Simulation summary

the tetragonal CuAl2 (001) surface in #140 (C16 structure, 16.8 Å slab, relaxed in the 1×1 cell, cut between atomic planes 1.20 Å apart, with Cu outermost on one side and Al on the other, on the side cut with Al outermost, for the outermost Al atom) was studied in r2SCAN, where its outward displacement from the bulk site equals -0.24 Å, its lateral displacement from the bulk site (the lower of its 2 distinct values) equals 0.05 Å, its lateral displacement from the bulk site (the higher of its 2 distinct values) equals 0.06 Å, its Bader charge (the lower of its 2 distinct values) equals 0.78 e, its Bader charge (the higher of its 2 distinct values) equals 0.81 e and its shortest Al-Cu distance (the lower of its 2 distinct values) equals 2.453 Å.
The (10-10) surface of Pd2Al3 in P-3m1 (D513 structure, 18.2 Å slab, relaxed in the 1×1 cell, cut between atomic planes 1.22 Å apart, with Al outermost on one side and Pd and Al on the other, on the side cut with Pd and Al outermost, for the Al atom 0.98 Å below the outermost atom) was studied in r2SCAN, where its outward displacement from the bulk site equals 0.07 Å, its lateral displacement from the bulk site equals 0.06 Å, its Bader charge equals 1.76 e and its shortest Al-Pd distance equals 2.512 Å.
The open step along [11-2] on the (111) surface of Pt in Fm-3m (unreconstructed, one layer high, from the vicinal (354) surface with terraces 11.1 Å wide, for the Pt atom with 10 neighbours within 3.32 Å) was studied in PBEsol, where its outward displacement from the bulk site (normal to the vicinal surface) equals 0.21 Å, its mean change in its bond lengths from the bulk equals 0.8 % and its centre of its occupied d states (relative to the Fermi level) equals -2.82 eV.
Within r2SCAN, the tetragonal ZrAl3 (101) surface in #139 (D023 structure, 15.6 Å slab, relaxed in the 1×1 cell, cut between atomic planes 0.49 Å apart, with Al outermost on both sides, on one of the slab's two faces, for the Zr atom 1.39 Å below the outermost atom) is found to have an outward displacement from the bulk site of 0.14 Å, a lateral displacement from the bulk site of 0.04 Å, a Bader charge of 0.99 e and a shortest Zr-Al distance of 2.872 Å.